Computed values

Formula & Symmetry & Case & Theory & Remark & Result \\
\hline
Al3Sc & Pm-3m & B_i migration, in 1 bar B2H6 + 1 bar H2, dilute limit assumed, compound phases excluded & RPBE + harmonic transition-state theory on rescaled r2SCAN geometries and vibrations & not checked against measurements & base-10 logarithm of the permeability in atoms per meter per second at 100 °C -11.9; base-10 logarithm of the permeability in atoms per meter per second at 400 °C 5.7 \\
β-Si3N4(0001) with 6.0 OH and 6.0 NH per nm² & - & pyridine adsorbed, 1.50 nm² cell & transition-state theory on ωB97M-V//r2SCAN+rVV10 & not checked against measurements; the slab has a lower form & Arrhenius parameter Ea of molecular desorption at 250 °C 0.67 eV; 150 °C rate constant for desorption as the intact molecule, as log10(k/s⁻¹) 8.4; 250 °C rate constant for desorption as the intact molecule, as log10(k/s⁻¹) 9.9; 350 °C rate constant for desorption as the intact molecule, as log10(k/s⁻¹) 10.9; 450 °C rate constant for desorption as the intact molecule, as log10(k/s⁻¹) 11.7 \\
ordered Hf0.5Zr0.5O2 & Pc & point defect Sb_Hf, polar orthorhombic phase, alternating Hf/Zr (001) layers, charge state +1 & r²SCAN & such values missed their lab check & initial-state O 1s core-level binding-energy shift relative to the perfect crystal, averaged over 3 atoms 2.0 Å from the defect center (3rd highest value among 3 site types at that distance) 0.62 eV; O 1s BE shift vs. defect-free bulk in the initial-state approximation (single atom 2.0 Å from the defect centre, 2nd highest in value of 3 environments at this distance) 0.77 eV; O 1s binding energy shift from the defect-free crystal in the initial-state approximation, for one atom 2.0 Å from the defect centre (highest value of 3 site types at this distance) 0.86 eV; initial-state O 1s core-level binding energy shift relative to the pristine crystal for an atom 2.1 Å from the defect center 0.54 eV; initial-state O 1s core-level binding energy shift relative to the pristine crystal for an atom 2.6 Å from the defect center -0.19 eV; initial-state O 1s core-level binding energy shift relative to the pristine crystal for an atom 3.3 Å from the defect center 0.17 eV \\
lithium–ruthenium neutral-atom pair in isolation & - & ΔE = E_pair − ΣE_atom, lowest electronic state identified & scalar-relativistic LDA & not checked against measurements & V(r = 0.8 Å) 58.76 eV; V(r = 0.9 Å) 35.02 eV; V(r = 1 Å) 20.50 eV; V(r = 1.1 Å) 11.75 eV; V(r = 1.2 Å) 6.573 eV; V(r = 1.3 Å) 3.566 eV \\
bare (001) face of TiSi2 in the C54 structure (Strukturbericht notation) & - & reaction RuCpEt(CO)2 → Ru(C5H5)Et(CO)* + CO* (RuCpEt(CO)2 = dicarbonyl(cyclopentadienyl)(ethyl)ruthenium), A = 1.57 nm² per cell & rev-vdW-DF2//r2SCAN+rVV10 & not checked against measurements; other bonds change too; the slab has a lower form & reaction energy to the adsorbed products, relative to the separated reactants -2.58 eV \\
electron-induced dipolar dissociation of gaseous NbI2 into I⁻ and NbI⁺ & - & - & PBE0-D3(BJ)//ωB97X-D3(BJ) & not checked against measurements & thermochemical threshold Eth(0 K) 7.59 eV \\
W in place of one Mo atom in the top plane of the stepped Mo(321) surface & - & - & r2SCAN+rVV10 on rescaled rev-vdW-DF2 geometries & the same calculation in rev-vdW-DF2 missed its lab check on pure metals & reaction energy ΔE for host + W(s) → W-substituted host + Mo(s) 0.37 eV; segregation energy E_seg with respect to the same type of site at a depth of 4.0 Å (negative if this site is favoured) 0.36 eV \\
clean Ge(100)-p(2×2) surface with asymmetric dimers & - & surface Ge atom (bonded to H and 3 Ge; 0.7 Å below the adsorbate-free surface's top heavy atom) beside reacted B2H6 (rearranged), at a coverage of 0.78/nm² & r2SCAN ΔSCF on r2SCAN+rVV10 geometries & its lab check passed, but had no case like this; a 3p hole stands in for the 3d one; other products may be lower & BE(Ge 3d5/2) relative to E_vac of the surface prior to adsorption (single-line experimental calibration) 34.12 eV; ΔEB(Ge 3d5/2) relative to the substrate line 0.32 eV; initial-state part of BE(Ge 3d5/2) − BE(substrate Ge 3d5/2) 0.22 eV; Ge 3d5/2 core-level shift from the substrate line (final-state part only) 0.10 eV \\